When TiSc4N4(310) (space group I4/m, No. 87) is calculated with r²SCAN, the electron work function is 2.39 eV.
When TaThBa2O6(001) (space group I4/m, No. 87) is calculated with r²SCAN, the electron work function is 2.12 eV.
When CoFeP(10-10) (space group P-62m, No. 189) is calculated with r²SCAN, the electron work function is 4.54 eV.
We ran r²SCAN on the (001) surface of Ag3As2O7 (space group Pnma) and found that its electron work function is 6.94 eV.
When BiPbPt(100) (space group F-43m, No. 216) is calculated with r2SCAN+rVV10, the electron work function is 4.35 eV.
When In3Te2Se(110) (space group I4/mmm, No. 139) is calculated with r2SCAN+rVV10, the electron work function is 4.38 eV.
We ran r²SCAN on CuLa3O(001) (space group Cmcm, No. 63) and found that its electron work function is 2.46 eV.
We ran r2SCAN+rVV10 on Ga4ZnCo2Ge(101) (space group P-1, No. 2) (spin-unpolarized) and found that its electron work function is 4.39 eV.
When CdTa2C(0001) (space group P-3m1, No. 164) is calculated with r²SCAN, the electron work function is 4.39 eV.
When Zr4Sb2O(101) (space group I4/mmm, No. 139) is calculated with r²SCAN, the electron work function is 3.54 eV.
When Sn2Pd(111) (space group Cmce, No. 64) is calculated with r²SCAN, the electron work function is 4.43 eV.
When the (010) surface of Tb3Pd3Ga8 (space group Cmcm) is calculated with r²SCAN, the electron work function is 4.36 eV.
When Ga5ZnZr2(114) (space group I-4m2, No. 119) is calculated with r²SCAN, the electron work function is 4.07 eV.
We ran r²SCAN on the (110) surface of NdOsB4 (space group Pbam) and found that its electron work function is 3.32 eV.
We ran r²SCAN on Tc3Ti2Ba(001) (space group P4/nmm, No. 129) and found that its electron work function is 2.16 eV.
We ran r²SCAN on Au7Cu11Si2(100) (space group C2/m, No. 12) and found that its electron work function is 4.89 eV.
When the (211) surface of TaNbW2 (space group Fm-3m) is calculated with r²SCAN, the electron work function is 4.00 eV.
When chalcopyrite-type CuPN2(102) is calculated with r²SCAN, the electron work function is 5.50 eV.
We ran r2SCAN+rVV10 on BiSr2Li3(01-15) (space group R-3m, No. 166) and found that its electron work function is 2.74 eV.
We ran r²SCAN on SnGe2(02-21) (space group P-3m1, No. 164) and found that its electron work function is 4.22 eV.
When Hg6Zr13N8(0001) (space group P-3m1, No. 164) is calculated with r²SCAN, the electron work function is 4.48 eV.
We ran r²SCAN on Ti2ZrN3(010) (space group Immm, No. 71) and found that its electron work function is 2.54 eV.
When Zr8N9(0001) (space group P-3m1, No. 164) is calculated with r²SCAN, the electron work function is 5.56 eV.
We ran r²SCAN on the (10-10) surface of Ag3O (space group P-31m) and found that its electron work function is 4.98 eV.
We ran r²SCAN on Cu4LaP3(103) (space group P4/nmm, No. 129) and found that its electron work function is 3.59 eV.
We ran r²SCAN on the (041) surface of CrB-type HfAl (space group Cmcm) and found that its electron work function is 4.42 eV.
When Ti2NaO3(0001) (space group P-3m1, No. 164) is calculated with r²SCAN, the electron work function is 2.87 eV.
We ran r2SCAN+rVV10 on Al3Ag(10-10) (space group P63/mmc, No. 194) and found that its electron work function is 4.16 eV.
We ran r²SCAN on the (0001) surface of MgRh2Sn2 (space group P-3m1) and found that its electron work function is 4.69 eV.
We ran r2SCAN+rVV10 on beta-Bi2Pd(001) and found that its electron work function is 3.82 eV.
When the (112) surface of Ta3Re4Al (space group I4/mmm) is calculated with r²SCAN, the electron work function is 4.48 eV.
When the (301) surface of Sc2Hf5Nb3C10 (space group P21/m) is calculated with r²SCAN, the electron work function is 3.94 eV.